hydroxylated monoclinic ZrO2(-111) with 4.5×10¹⁴ cm⁻² bridging OH groups, reaction O-H* + GaMe3 → O-GaMe2* + CH4 (first ligand exchange), 1.33 nm² cell / HSE06-D3(BJ)//r²SCAN+rVV10 (remark: not checked against measurements) / E_ads of the unreacted molecule (negative = bound) -1.50 eV / energy of reaction between isolated reactants and isolated products -1.12 eV / energy of the separated products relative to the separated reactants, at the best site found -2.12 eV / ΔE_rxn from the separated reactants to the adsorbed products, prior to desorption -1.40 eV / ΔE_des of the gaseous product 0.29 eV
otherwise H-covered Si(001)-2×1, reaction Si3H8(g) → Si2H5* + SiH3* (dissociative adsorption; Si2H5 goes to the Ge atom and SiH3 to the Si atom) at the two atoms of one dimer (bare Si and bare Ge), 2.36 nm² cell / r²SCAN+rVV10 (remark: not checked against measurements) / E_ads of the unreacted molecule (negative = bound) -0.61 eV / energy of reaction, from isolated reactants to product -2.52 eV
fluorinated alpha-Al2O3(0001), 10.2 F/nm², ligand transfer F* + AlCl(CH3)2 → Cl* + AlF(CH3)2, which hands Cl to a top Al atom (originally bonded to 2 O and 2 F), 1.37 nm² cell / r²SCAN+rVV10 (remark: not checked against measurements; the starting site has a lower form) / adsorption energy E_ads prior to reaction, with negative values for exothermic adsorption -1.77 eV / E_rxn, isolated reactants to isolated products -0.02 eV / ΔE_rxn (separated reactants → adsorbed products, before desorption) -2.04 eV / energy change on desorption of the gaseous product 2.02 eV
clean (010) facet of β-Ga2O3, ligand transfer O* + NbF5 → O-NbF4* + F*, which hands F to a top Ga atom (originally bonded to 3 O), 1.37 nm² cell / HSE06-D3(BJ)//r²SCAN+rVV10 (remark: not checked against measurements; a ligand has nearly transferred in the adsorbed state; the surface is metastable, as it has a lower form) / adsorption energy E_ads prior to reaction, with negative values for exothermic adsorption -3.48 eV
H-covered Si(001)-2×1, strained by +1.5% in its plane, reaction Si3H8(g) + H* → SiH3* + Si2H6(g) (exchange with a surface group; the molecule's Si atom gives one of its own H atoms to the leaving group, and takes the surface's) at a surface Si atom, 2.44 nm² cell / ωB97M-V//r²SCAN+rVV10 (remark: not checked against measurements) / E_ads of the unreacted molecule (negative = bound) -0.63 eV / energy of reaction between isolated reactants and isolated products -0.27 eV / ΔE_rxn from the separated reactants to the adsorbed products, prior to desorption -0.62 eV / ΔE_des of the gaseous product 0.35 eV
α-cristobalite SiO2(101) surface with 4.9 single silanols/nm², etch step (*O)Si(OH)3 + H3PO4(g) → *OH + Si(OH)3(OPO(OH)2)(g) (H3PO4 breaking the last Si-O back bond; once the site has reacted with 2 H2O), 1.63 nm² cell / HSE06-D3(BJ)//r²SCAN+rVV10 with a ωB97M-V cluster correction (remark: not checked against measurements) / adsorption energy ΔE_ads of the unreacted species (more negative = more strongly bound) -1.35 eV / E(separated products) − E(separated reactants) 0.57 eV
stepped 4H-SiC(000-1) surface with bilayer steps, H-terminated except at the reaction site, reaction SiCl3CH3(g) → SiCl2CH3* + Cl* (dissociative adsorption; SiCl2CH3 goes to the C atom and Cl to the Si atom) at an atom of a step's edge and the lower terrace's nearest (bare Si and bare C), 2.62 nm² cell / r²SCAN+rVV10 (remark: not checked against measurements) / E_ads of the unreacted molecule (negative = bound) -0.51 eV / energy of reaction, from isolated reactants to product -0.96 eV
β-Si3N4(0001) with 6.0 F and 6.0 NH per nm², ligand transfer F* + BCl3 → Cl* + BFCl2, which hands Cl to a top Si atom (originally bonded to 3 N and 1 F), 1.50 nm² cell / ωB97M-V//r²SCAN+rVV10 with a CCSD(T) cluster correction (remark: not checked against measurements) / adsorption energy E_ads prior to reaction, with negative values for exothermic adsorption -0.40 eV / E_rxn, isolated reactants to isolated products 0.05 eV / ΔE_rxn (separated reactants → adsorbed products, before desorption) -0.24 eV / energy change on desorption of the gaseous product 0.29 eV
clean amorphous HfO2 surface, ligand transfer O* + TiF4 → O-TiF3* + F*, which hands F to a top Hf atom (originally bonded to 5 O), 1.19 nm² cell / rev-vdW-DF2//r²SCAN+rVV10 (remark: not checked against measurements; a ligand has nearly transferred in the adsorbed state; one patch of a glass that a learned potential made) / adsorption energy E_ads prior to reaction, with negative values for exothermic adsorption -2.72 eV
LaF3(0001) facet, ligand transfer F* + SiBr4 → Br* + SiFBr3, which hands Br to a top La atom (originally bonded to 9 F), 1.33 nm² cell / rev-vdW-DF2//r²SCAN+rVV10 (remark: not checked against measurements) / adsorption energy E_ads prior to reaction, with negative values for exothermic adsorption -0.52 eV / E_rxn, isolated reactants to isolated products -0.63 eV / ΔE_rxn (separated reactants → adsorbed products, before desorption) -1.13 eV / energy change on desorption of the gaseous product 0.51 eV
bare germanium (001) wafer surface, 2×1 reconstructed, reaction NH3(g) → NH2* + H* (dissociative adsorption) at the two atoms of one dimer (bare Ge and bare Ge), 2.56 nm² cell / HSE06-D3(BJ)//r²SCAN+rVV10 (remark: not checked against measurements) / E_ads of the unreacted molecule (negative = bound) -1.16 eV / energy of reaction, from isolated reactants to product -0.91 eV